Computed values

Within r2SCAN meta-GGA, In2 N1 Ni4 (I4/mmm) is found to have an absorption of a small sphere in water (400 to 700 nm) of 16 μm²/μm³ and an absorption of a small sphere in water (700 to 1350 nm) of 6.8 μm²/μm³.
C5H11MnNO6 (Cc) was studied in r²SCAN+U+rVV10, where its bulk over shear modulus equals 2.89, its longitudinal sound speed equals 4.65 km/s, its transverse sound speed equals 2.26 km/s, its mean sound speed equals 2.54 km/s, its Debye temperature equals 361 K and its minimum lattice thermal conductivity equals 1.2 W/(m K).